{"compound": "Zr2TiN3", "space_group": "P-3m1", "system": "Hf substituting for Zr, 1 in 8", "method": "SevenNet-0 (machine-learned potential)", "substitution energy E_sub [eV]": -0.33}